We ran r²SCAN on TiTa6Rh [Amm2] and found that its volume-specific absorption cross-section σ_abs/V of a small sphere in H₂O (400–700 nm) is 14 μm²/μm³ and its volume-specific absorption cross-section σ_abs/V of a small sphere in H₂O (700–1350 nm) is 4.0 μm²/μm³. We ran r²SCAN on TaW2Mo5 [I4/mmm] and found that its volume-specific absorption cross-section σ_abs/V of a small sphere in H₂O (400–700 nm) is 9.7 μm²/μm³ and its volume-specific absorption cross-section σ_abs/V of a small sphere in H₂O (700–1350 nm) is 4.2 μm²/μm³. When Dy5Ni2Sb [I4/mcm] is calculated with r²SCAN, the volume-specific absorption cross-section σ_abs/V of a small sphere in H₂O (400–700 nm) is 20 μm²/μm³ and the volume-specific absorption cross-section σ_abs/V of a small sphere in H₂O (700–1350 nm) is 5.8 μm²/μm³. When La2PdPtAl2 [Pmc2_1] is calculated with r²SCAN, the volume-specific absorption cross-section σ_abs/V of a small sphere in H₂O (400–700 nm) is 18 μm²/μm³ and the volume-specific absorption cross-section σ_abs/V of a small sphere in H₂O (700–1350 nm) is 4.7 μm²/μm³. When DyPdIn [P-62m] is calculated with r²SCAN, the volume-specific absorption cross-section σ_abs/V of a small sphere in H₂O (400–700 nm) is 17 μm²/μm³ and the volume-specific absorption cross-section σ_abs/V of a small sphere in H₂O (700–1350 nm) is 6.5 μm²/μm³. We ran r²SCAN on ScHf5P6 [C2/m] and found that its volume-specific absorption cross-section σ_abs/V of a small sphere in H₂O (400–700 nm) is 20 μm²/μm³ and its volume-specific absorption cross-section σ_abs/V of a small sphere in H₂O (700–1350 nm) is 10 μm²/μm³. We ran r²SCAN+rVV10 on CoPt2Te6 [C2/m] and found that its volume-specific absorption cross-section σ_abs/V of a small sphere in H₂O (400–700 nm) is 14 μm²/μm³ and its volume-specific absorption cross-section σ_abs/V of a small sphere in H₂O (700–1350 nm) is 5.1 μm²/μm³. When YAuZn11 [C2/m] is calculated with r²SCAN, the volume-specific absorption cross-section σ_abs/V of a small sphere in H₂O (400–700 nm) is 11 μm²/μm³ and the volume-specific absorption cross-section σ_abs/V of a small sphere in H₂O (700–1350 nm) is 3.6 μm²/μm³. We ran r²SCAN on CrCoRu2 [P4/mmm] and found that its volume-specific absorption cross-section σ_abs/V of a small sphere in H₂O (400–700 nm) is 7.5 μm²/μm³ and its volume-specific absorption cross-section σ_abs/V of a small sphere in H₂O (700–1350 nm) is 3.0 μm²/μm³. We ran r²SCAN on Ca2RhCuIn [Imm2] and found that its volume-specific absorption cross-section σ_abs/V of a small sphere in H₂O (400–700 nm) is 24 μm²/μm³ and its volume-specific absorption cross-section σ_abs/V of a small sphere in H₂O (700–1350 nm) is 8.0 μm²/μm³. We ran r²SCAN on Mg2InN [R-3m] and found that its volume-specific absorption cross-section σ_abs/V of a small sphere in H₂O (400–700 nm) is 20 μm²/μm³ and its volume-specific absorption cross-section σ_abs/V of a small sphere in H₂O (700–1350 nm) is 2.0 μm²/μm³. We ran r²SCAN on YTaIr [Imma] and found that its volume-specific absorption cross-section σ_abs/V of a small sphere in H₂O (400–700 nm) is 13 μm²/μm³ and its volume-specific absorption cross-section σ_abs/V of a small sphere in H₂O (700–1350 nm) is 5.0 μm²/μm³. When YCu9Ga2 [I4_1/amd] is calculated with r²SCAN, the volume-specific absorption cross-section σ_abs/V of a small sphere in H₂O (400–700 nm) is 23 μm²/μm³ and the volume-specific absorption cross-section σ_abs/V of a small sphere in H₂O (700–1350 nm) is 2.5 μm²/μm³. We ran r²SCAN on Pd5AuP [P4/mmm] and found that its volume-specific absorption cross-section σ_abs/V of a small sphere in H₂O (400–700 nm) is 17 μm²/μm³ and its volume-specific absorption cross-section σ_abs/V of a small sphere in H₂O (700–1350 nm) is 5.3 μm²/μm³. We ran r²SCAN on orthorhombic Sm123 and found that its volume-specific absorption cross-section σ_abs/V of a small sphere in H₂O (400–700 nm) is 21 μm²/μm³ and its volume-specific absorption cross-section σ_abs/V of a small sphere in H₂O (700–1350 nm) is 12 μm²/μm³. When LaNiPdSb2 [P4/nmm] is calculated with r²SCAN, the volume-specific absorption cross-section σ_abs/V of a small sphere in H₂O (400–700 nm) is 17 μm²/μm³ and the volume-specific absorption cross-section σ_abs/V of a small sphere in H₂O (700–1350 nm) is 7.4 μm²/μm³. When ZnRh3O6 [Cmmm] is calculated with r²SCAN, the volume-specific absorption cross-section σ_abs/V of a small sphere in H₂O (400–700 nm) is 12 μm²/μm³ and the volume-specific absorption cross-section σ_abs/V of a small sphere in H₂O (700–1350 nm) is 13 μm²/μm³. We ran r²SCAN on LaPtAuSn2 [P21/m] and found that its volume-specific absorption cross-section σ_abs/V of a small sphere in H₂O (400–700 nm) is 17 μm²/μm³ and its volume-specific absorption cross-section σ_abs/V of a small sphere in H₂O (700–1350 nm) is 7.7 μm²/μm³. We ran r²SCAN on LaMgRh2Ga2 [P-3m1] and found that its volume-specific absorption cross-section σ_abs/V of a small sphere in H₂O (400–700 nm) is 22 μm²/μm³ and its volume-specific absorption cross-section σ_abs/V of a small sphere in H₂O (700–1350 nm) is 5.3 μm²/μm³. When Y2Ir2Zn15 [R-3m] is calculated with r²SCAN, the volume-specific absorption cross-section σ_abs/V of a small sphere in H₂O (400–700 nm) is 18 μm²/μm³ and the volume-specific absorption cross-section σ_abs/V of a small sphere in H₂O (700–1350 nm) is 3.4 μm²/μm³. When Fe2Rh6B [Fm-3m] is calculated with r²SCAN, the volume-specific absorption cross-section σ_abs/V of a small sphere in H₂O (400–700 nm) is 11 μm²/μm³ and the volume-specific absorption cross-section σ_abs/V of a small sphere in H₂O (700–1350 nm) is 3.1 μm²/μm³. When ScCu4Zn8 [I4/mmm] is calculated with r²SCAN, the volume-specific absorption cross-section σ_abs/V of a small sphere in H₂O (400–700 nm) is 19 μm²/μm³ and the volume-specific absorption cross-section σ_abs/V of a small sphere in H₂O (700–1350 nm) is 3.1 μm²/μm³. We ran r²SCAN on Mg3Zr4 [P6_3/m] and found that its volume-specific absorption cross-section σ_abs/V of a small sphere in H₂O (400–700 nm) is 13 μm²/μm³ and its volume-specific absorption cross-section σ_abs/V of a small sphere in H₂O (700–1350 nm) is 4.6 μm²/μm³. We ran r²SCAN on Y2Rh6B [Fm-3m] and found that its volume-specific absorption cross-section σ_abs/V of a small sphere in H₂O (400–700 nm) is 16 μm²/μm³ and its volume-specific absorption cross-section σ_abs/V of a small sphere in H₂O (700–1350 nm) is 4.7 μm²/μm³. When Sr4Ni3Bi8 [P-4m2] is calculated with r²SCAN+rVV10, the volume-specific absorption cross-section σ_abs/V of a small sphere in H₂O (400–700 nm) is 30 μm²/μm³ and the volume-specific absorption cross-section σ_abs/V of a small sphere in H₂O (700–1350 nm) is 5.5 μm²/μm³. When Ba2Mg6Ag3 [P-62m] is calculated with r²SCAN, the volume-specific absorption cross-section σ_abs/V of a small sphere in H₂O (400–700 nm) is 27 μm²/μm³ and the volume-specific absorption cross-section σ_abs/V of a small sphere in H₂O (700–1350 nm) is 3.4 μm²/μm³. We ran r²SCAN on BaNiIn3 [I4mm] and found that its volume-specific absorption cross-section σ_abs/V of a small sphere in H₂O (400–700 nm) is 19 μm²/μm³ and its volume-specific absorption cross-section σ_abs/V of a small sphere in H₂O (700–1350 nm) is 6.3 μm²/μm³. When ZrIrP [Pnma] is calculated with r²SCAN, the volume-specific absorption cross-section σ_abs/V of a small sphere in H₂O (400–700 nm) is 9.8 μm²/μm³ and the volume-specific absorption cross-section σ_abs/V of a small sphere in H₂O (700–1350 nm) is 2.4 μm²/μm³. When La4Ge3 [I-43d] is calculated with r²SCAN, the volume-specific absorption cross-section σ_abs/V of a small sphere in H₂O (400–700 nm) is 14 μm²/μm³ and the volume-specific absorption cross-section σ_abs/V of a small sphere in H₂O (700–1350 nm) is 5.4 μm²/μm³. We ran r²SCAN on LaPdPtSi2 [P4/nmm] and found that its volume-specific absorption cross-section σ_abs/V of a small sphere in H₂O (400–700 nm) is 21 μm²/μm³ and its volume-specific absorption cross-section σ_abs/V of a small sphere in H₂O (700–1350 nm) is 7.4 μm²/μm³. We ran r²SCAN on Ta6IrSn [Pm-3] and found that its volume-specific absorption cross-section σ_abs/V of a small sphere in H₂O (400–700 nm) is 11 μm²/μm³ and its volume-specific absorption cross-section σ_abs/V of a small sphere in H₂O (700–1350 nm) is 3.0 μm²/μm³. We ran r²SCAN on Ba3Al2Sn3 [Cmcm] and found that its volume-specific absorption cross-section σ_abs/V of a small sphere in H₂O (400–700 nm) is 11 μm²/μm³ and its volume-specific absorption cross-section σ_abs/V of a small sphere in H₂O (700–1350 nm) is 4.3 μm²/μm³.